Within r2SCAN meta-GGA, Ca2ZrPt7P3 (space group I-4m2) is found to have an intraband plasma frequency of 2.84 eV, a root-mean-square Fermi velocity of 3.94 ×10⁵ m/s, a figure of merit ρ_0λ of 26.4 ×10⁻¹⁶ Ω m², a smallest principal plasma frequency of 2.06 eV, a maximum plasma frequency of 3.16 eV and a ρ_0λ along the best axis of 21.6 ×10⁻¹⁶ Ω m².
TiW3N4 (space group Pm-3m) was studied in r2SCAN meta-GGA, where its intraband plasma frequency equals 8.57 eV, its root-mean-square Fermi velocity equals 6.87 ×10⁵ m/s and its figure of merit ρ_0λ equals 4.92 ×10⁻¹⁶ Ω m².